We ran r2SCAN on a freestanding sheet of CrOF and found that its net magnetic moment is 1.00 μB/atom.

We ran r2SCAN on spinel CoNi2O4 (Fd-3m) and found that its net magnetic moment is 0.00 μB/atom.

When BaCrSb2 (I4/mmm) is calculated with PBE (remark: not the ground state), the net magnetic moment is 0.99 μB/atom.

We ran LDA on CoAg (P-6m2) and found that its net magnetic moment is 0.80 μB/atom.

When CoRhAl (P3m1) is calculated with LAK, the net magnetic moment is 0.66 μB/atom.

When Au4Co5Sn3 (P3m1) is calculated with PBEsol, the net magnetic moment is 0.44 μB/atom.

When Na2CoSnO4 (C2/m) is calculated with r2SCAN, the net magnetic moment is 0.38 μB/atom.

We ran WC on 2H-BaMnO3 (P6_3/mmc) (ferromagnetically ordered) and found that its net magnetic moment is 0.60 μB/atom.

We ran r2SCAN on Ag6Cr2MnF18 (P-3m1) and found that its net magnetic moment is 0.26 μB/atom.

We ran AM05 on Ba2BiIrO6 (Fm-3m) and found that its net magnetic moment is 0.00 μB/atom.

We ran PBEsol on CoCu (Pmm2) (biaxially strained by +1.5% in the (001) plane, cell otherwise fixed) and found that its net magnetic moment is 0.80 μB/atom.

When Mn2Fe2PbO8 (P2_1/c) is calculated with PBE+U, the net magnetic moment is 0.15 μB/atom.

When grattarolaite (Fe3PO7) (R3m) (-2.4% biaxial strain in the (0001) plane) is calculated with mBJ (remark: not the ground state), the net magnetic moment is 1.36 μB/atom.

When NiAg (Cmmm) is calculated with PBEsol, the net magnetic moment is 0.09 μB/atom.

We ran LDA (VWN)+U on MnBi2S4 (R-3m) and found that its net magnetic moment is 0.71 μB/atom.

We ran PBEsol on Fe2AsO5 (Imma) and found that its net magnetic moment is 0.00 μB/atom.